First-principles data

According to HSE06 on r2SCAN+rVV10 geometries, polar orthorhombic (Pca21) ZrO2 with Ca on 3.12% of the cation sites and W on 3.12% of the cation sites (stress-free, one quasi-random Zr30CaWO64 cell, uniform polarization reversal with the polar and spacer layers swapping roles) has a calculated band-gap energy (at the transition state) of 4.20 eV.
At the PBEsol on r2SCAN geometries level, indium diffusing by the vacancy mechanism in titanium monosilicide in Pnma, no. 62 (substituting for Si, with an Si vacancy partner, cell setting b < c < a, rich conditions bounded by the elemental phases or by spontaneous vacancy formation, other compounds neglected) (remark: the same calculation in r2SCAN missed its lab check; diffusion in real samples may be far faster) shows a diffusion activation energy at the equilibrium vacancy concentration under Ti-rich conditions of 4.25 eV and a diffusion activation energy at the equilibrium vacancy concentration under Si-rich conditions of 5.96 eV.